Computed values

With HSE06//r2SCAN+rVV10, we obtain for the removal of one surface atom as H2O(g) on initially bare tetragonal SrTiO3(001), TiO2-ended, after adsorbing 2.5 HBr per nm² (1.21 nm² cell) (remark: not checked against measurements; a rebuilt layer, which a real surface needn't reach; an upper bound) a removal energy (at the easiest site found, with any ligands taken from the surface) of 1.44 eV. With CCSD(T)//ωB97X-D3(BJ), we obtain for the gas-phase dissociative ionization e⁻ + AlMe3(thf) → AlMe2(thf) + CH3⁺ + 2 e⁻ (thf: tetrahydrofuran) (remark: not checked against measurements) a thermochemical threshold energy at 0 K of 13.48 eV. Calculations on Si-O scission by HF(aq) + H3O⁺(aq) in SiF3-OHf(OH)3 (Hf silicate cluster) (associative route in 1 M pre-associated etchant with 3 extra explicit solvent waters, an alternative to the lowest-lying route located) with PBE0-D3(BJ)/SMD//B3LYP-D4 (remark: this method missed its lab check; the metal has fewer neighbors than in many solids, so may react far more easily than its film; the metal may hold too few waters; forms with a further bridge, which can be much lower, were left out) yield a Gibbs energy barrier at 25 °C (largest rise from the reactants or any minimum reached first) of 43.5 kJ/mol. With rev-vdW-DF2, we obtain for an ordered monolayer of the carboxylic acid C8H8O2 (R-COOH → RCOO* + H*, R = benzyl, H* on a surface anion) on pristine m-HfO2(001) (coverage 2.53 molecules nm⁻², 2 per surface cell) (remark: includes a rearrangement of the surface) a mean number of bonds to the surface of 2 per molecule and a mean bond length from the molecule's O to the surface's Hf of 2.17 Å. With r2SCAN, we obtain for Pt grain-boundary diffusion in fcc Rh along the Σ5 (310)[001] symmetric tilt boundary (remark: this method missed its lab check) an energy of the substitutional Pt above the most stable state of Pt there of 0.00 eV, an energy of the pair of substitutional Pt and a vacancy on Rh sites above the most stable state of Pt there of 1.21 eV and an energy of the Pt interstitial or interstitialcy above the most stable state of Pt there of 1.09 eV. Calculations on an In atom (bonded to 4 O at 1.99 to 2.18 Å) in In2O3 in the amorphous phase (quenched structure 5, no defects) with r2SCAN with semicore states (remark: such values missed their lab check, which had only other elements; a learned potential made the glass) yield a quadrupole coupling C_Q of ¹¹⁵In of -288 MHz. With HSE06, we obtain for Si self-diffusion along the Σ3 (111)[1-10] symmetric tilt grain boundary in diamond-cubic Si (q = 0) (remark: not checked against measurements; a filled level lies in the conduction band, so the defect's own charge may not be the cell's) an activation energy including any defect formation (along [1-10]) of 4.26 eV and an activation energy including any defect formation (along [11-2]) of 4.26 eV. Calculations on Zn/Nb-substituted BaTiO3 in the perovskite structure (1 Ti-site Zn and 2 Ti-site Nb per 8 f.u.) (energetically preferred among the configurations studied, no residual stress, space group No. 8 (Cm), a ≤ b ≤ c (pseudocubic), monodomain at 0 K with strain held fixed) with PBEsol (remark: the same calculation in r2SCAN+rVV10 missed its lab check; the cell is polar, so this may be a frozen ferroelectric's response) yield a permittivity between fields of ±1 MV/cm (along a) of 104, a polarization induced by 1 MV/cm (along a, in the stiffer sense) of 6.75 μC/cm², an energy density stored at 1 MV/cm (along a, in the stiffer sense) of 2.96 J/cm³, a polarization induced by 1 MV/cm (along a, in the softer sense) of 11.47 μC/cm² and an energy density stored at 1 MV/cm (along a, in the softer sense) of 5.20 J/cm³. Calculations on the reaction Si-O + NH3 → Si-NH2 + H-O of one molecule with one Si-O bond in amorphous Y2Si2O7 (at one 1.61 Å bond picked for a low transition state, with the attacked Si bonded to 4 O, and the leaving O to 1 Si and 2 Y at angles of 88° and 141° to the bond) with PBE0-D3(BJ) on r2SCAN+rVV10 geometries (remark: barely checked against measurements; a learned potential made the glass; other bonds change too; probably about 0.2 eV too low, to judge by coupled cluster on molecules; the search is unsure in glasses with a metal; the highest of 2 saddles; the attacked bond doesn't fully break) yield a transition-state energy (relative to the free gas and the empty glass) of 0.35 eV. With rev-vdW-DF2, we obtain for cyclo[CH(SiI)CHCHCHCH] adsorbed on Mo/Si-terminated tetragonal MoSi2(110) (remark: some starts fell apart, so it may be short-lived) a shortest bond from adsorbate I to surface Mo of 2.93 Å, a shortest bond from adsorbate Si to surface Mo of 2.42 Å, a shortest bond from adsorbate Si to surface Si of 2.55 Å, a shortest bond from adsorbate C to surface Mo of 2.35 Å, a shortest bond from adsorbate C to surface Si of 1.96 Å and a I-Si bond length within the adsorbate of 2.76 Å. With r2SCAN, we obtain for Cd-substituted wurtzite ZnS (50% cation-site substitution) (relaxed lattice parameters and positions (zero stress), one Zn24Cd24S48 SQS, no configurational averaging) (remark: not checked against measurements) an electromechanical coupling kt² of 1.2 %. With transition-state theory on rev-vdW-DF2//r2SCAN+rVV10, we obtain for the etch step (*O)2SiF2 + Cl2(g) → (*O)SiClF2 + *OCl (Cl2 breaking the Si-O back bond; once the site has reacted with 1 HF) on α-cristobalite SiO2(101) with a surface fluorine density of 4.9 nm⁻² (1.63 nm² supercell) (remark: r2SCAN+rVV10 missed its lab check on barriers; a higher saddle may lie on the way; a lower path may exist) a log10 of the rate of crossing the barrier in s⁻¹ (from the gas at 1 Torr, per free site, 25 °C) of -35.8, a log10 of the rate of crossing the barrier in s⁻¹ (from the gas at 1 Torr, per free site, 250 °C) of -19.6, a log10 of the rate of crossing the barrier in s⁻¹ (from the gas at 1 Torr, per free site, 600 °C) of -10.8, a log10 of the rate constant of crossing the barrier in s⁻¹ (from the adsorbed state, 25 °C) of -29.8 and a log10 of the rate constant of crossing the barrier in s⁻¹ (from the adsorbed state, 250 °C) of -12.2.